With r2SCAN, we obtain for an O atom (bonded to 2 Ga and 1 Zn; 3.41 Å from the defect) at an O vacancy (charge +2; the missing O was bonded to 2 Ga and 1 Zn; nearest metals Zn at 1.9 Å, Ga at 1.9 Å, Ga at 3.0 Å, Zn at 3.3 Å and Ga at 3.5 Å) in amorphous ternary oxide containing gallium and zinc in a mole ratio of 2 to 1 (remark: not checked against measurements; a learned potential made the glass; without the cell's charged background, about 0.2 eV higher per unit of positive charge; with the core hole its sign may differ) an O 1s binding energy shift in the initial-state approximation, relative to the O mean in the pristine film of 0.07 eV and an initial-state O 1s core-level binding energy shift relative to the same atom in the defect-free structure of -0.03 eV.

With r2SCAN, we obtain for an O atom (bonded to 1 In and 2 Ga; 2.75 Å from the defect) at an O vacancy (charge +2; the missing O was bonded to 2 In and 2 Ga; nearest metals Ga at 2.4 Å, In at 2.5 Å, Ga at 2.6 Å, In at 2.9 Å and In at 3.6 Å) in a-In–Ga–Zn–O with cation ratio In:Ga:Zn = 2:3:1 (remark: not checked against measurements; a learned potential made the glass; without the cell's charged background, about 0.2 eV higher per unit of positive charge; with the core hole its sign may differ) an O 1s binding energy shift in the initial-state approximation, relative to the O mean in the pristine film of 0.47 eV and an initial-state O 1s core-level binding energy shift relative to the same atom in the defect-free structure of 0.14 eV.

Calculations on an O atom (bonded to 3 In; 3.78 Å from the defect) at an O vacancy holding two H (charge +2; as one H on metal and a hydroxyl; the missing O was bonded to 2 In, 1 Ga and 1 Zn; nearest metals Zn at 1.8 Å, Ga at 1.9 Å, In at 2.8 Å, In at 2.8 Å and In at 3.2 Å) in a-In–Ga–Zn–O with cation ratio In:Ga:Zn = 3:2:1 with r2SCAN (remark: not checked against measurements; a learned potential made the glass; without the cell's charged background, about 0.2 eV higher per unit of positive charge; with the core hole its sign may differ) yield an O 1s binding energy shift in the initial-state approximation, relative to the O mean in the pristine film of 0.20 eV and an initial-state O 1s core-level binding energy shift relative to the same atom in the defect-free structure of 0.26 eV.

With r2SCAN, we obtain for an O atom (bonded to 2 In, 1 Ga and 1 Zn; 3.93 Å from the defect) at interstitial H (charge -1; as a hydroxyl; nearest metals Ga at 2.3 Å, In at 2.7 Å, Zn at 2.7 Å, In at 2.9 Å and In at 3.0 Å) in amorphous In-Ga-Zn oxide (In:Ga:Zn = 2:1:3) (remark: not checked against measurements; a learned potential made the glass; the structure isn't a minimum in HSE06; it may ionize in a larger cell; metals trap two of the electrons, and in HSE06 such forms are almost never as stable as charge +1; without the cell's charged background, about 0.2 eV higher per unit of positive charge; with the core hole its sign may differ) an O 1s binding energy shift in the initial-state approximation, relative to the O mean in the pristine film of 0.16 eV and an initial-state O 1s core-level binding energy shift relative to the same atom in the defect-free structure of 0.15 eV.

Calculations on an O atom (neighbours Ga at 1.87 Å (which has 3 O), Zn at 2.08 Å (4 O), In at 2.17 Å (5 O), Ga at 2.29 Å (5 O); 2.87 Å from the defect) at an O vacancy holding two H (charge 0; as two H on metals; the missing O was bonded to 3 Ga; nearest metals Ga at 2.1 Å, Ga at 2.3 Å, Ga at 2.9 Å, Zn at 3.0 Å and Ga at 3.2 Å) in a-In–Ga–Zn–O with cation ratio In:Ga:Zn = 1:4:1 with r2SCAN (remark: not checked against measurements; a learned potential made the glass; includes a lasting rearrangement of the glass; with the core hole its sign may differ) yield an O 1s binding energy shift in the initial-state approximation, relative to the O mean in the pristine film of 0.21 eV and an initial-state O 1s core-level binding energy shift relative to the same atom in the defect-free structure of 0.41 eV.

Calculations on an O atom (bonded to 2 In and 1 Ga; 2.52 Å from the defect) at an O vacancy holding one H (charge -1; as H on metal; the missing O was bonded to 3 In and 1 Ga; nearest metals Ga at 1.9 Å, In at 2.4 Å, In at 2.6 Å, In at 2.7 Å and In at 3.1 Å) in amorphous ternary oxide containing indium and gallium in a mole ratio of 1 to 1 with r2SCAN (remark: not checked against measurements; a learned potential made the glass; it may ionize in a larger cell; metals trap two of the electrons, and in HSE06 such forms are almost never as stable as charge +1; includes a lasting rearrangement of the glass; without the cell's charged background, about 0.2 eV higher per unit of positive charge; with the core hole its sign may differ) yield an O 1s binding energy shift in the initial-state approximation, relative to the O mean in the pristine film of -0.12 eV and an initial-state O 1s core-level binding energy shift relative to the same atom in the defect-free structure of 0.15 eV.

Calculations on an O atom (bonded to 2 Ga and 1 Zn; to 2 Ga and 2 Zn without the defect; 3.11 Å from the defect) at interstitial H (charge +1; as a hydroxyl; nearest metals Ga at 2.4 Å, Zn at 2.6 Å, Zn at 2.9 Å, Ga at 3.2 Å and Zn at 3.2 Å) in amorphous ternary oxide containing gallium and zinc in a mole ratio of 1 to 1 with r2SCAN (remark: not checked against measurements; a learned potential made the glass; includes a lasting rearrangement of the glass; without the cell's charged background, about 0.2 eV higher per unit of positive charge; with the core hole its sign may differ) yield an O 1s binding energy shift in the initial-state approximation, relative to the O mean in the pristine film of 0.05 eV and an initial-state O 1s core-level binding energy shift relative to the same atom in the defect-free structure of -0.05 eV.

With r2SCAN, we obtain for an O atom (bonded to 1 In and 2 Ga; 3.01 Å from the defect) at an O vacancy (charge +2; the missing O was bonded to 3 Ga; nearest metals Ga at 2.1 Å, Ga at 2.4 Å, Ga at 2.5 Å, In at 3.2 Å and Ga at 3.3 Å) in amorphous ternary oxide containing indium and gallium in a mole ratio of 1 to 2 (remark: not checked against measurements; a learned potential made the glass; without the cell's charged background, about 0.2 eV higher per unit of positive charge; with the core hole its sign may differ) an O 1s binding energy shift in the initial-state approximation, relative to the O mean in the pristine film of -0.30 eV and an initial-state O 1s core-level binding energy shift relative to the same atom in the defect-free structure of 0.09 eV.